First-principles data

compound	symmetry	system	theory	result	observed
RhPt5	Cmmm	-	r²SCAN	theoretical Eg 0.0 eV	-
MgLa2Zn3In4	C222	substitutional Ag on the In site (AgIn) (site 2 of 3), substitution level 1/12	PBEsol	near-Fermi-level density of states (DOS, window half-width ≈ 0.4 eV) 0.385 states/eV per atom	-
Pt2Co3Ni2Al7	P2/m	-	r²SCAN	formation enthalpy -0.7 eV/atom	-
ordered Cd0.4Zn0.6Se	R3m	(11-20) slab, 6.1 Å thick film	WC	theoretical lowest direct band-gap energy E_dir 1.904 eV	-
BaAuNiSn2	-	film, in (100) orientation,, ~9 Å thick, indexed on the ordered crystal's axes, outermost Sn replaced by Si	r²SCAN	electron work function 3.6 eV	-
Rb2AgRhCl6	P-3m1	(10-10) slab, 12.0 Å thick film	HISS	E_vac − E_VBM 6.6 eV	-
SrGeOSe2	P212121	Ca substituting for Sr, 1 in 8	PBEsol	theoretical widest band gap in the vicinity of the Fermi level 2.172 eV; theoretical occupied-unoccupied gap 2.172 eV	undoped SrGeOSe2 (orthorhombic, P212121): band gap = 3.16 eV
Hf2Si (dihafnium silicide)	I4/mcm	substitutional Sn on the Si site (SnSi), substitution level 1/8	WC	near-Fermi-level density of states (DOS, window half-width ≈ 0.4 eV) 0.428 states/eV per atom	-
BaRhPt2Ga4	R-3m	-	MACE-MPA-0 (machine-learned potential)	bulk modulus B0 79 GPa	-
Nb6CuPb	Pm-3	-	r²SCAN	theoretical Eg 0.0 eV	-
TaW5Mo2	Pbam	-	r²SCAN	near-Fermi-level density of states (DOS, window half-width ≈ 0.4 eV) 0.417 states/eV per atom	-
B2 VRu	Pm-3m	Cu substituting for V, 1 in 16	PBEsol	ΔE_sub -0.3 eV	-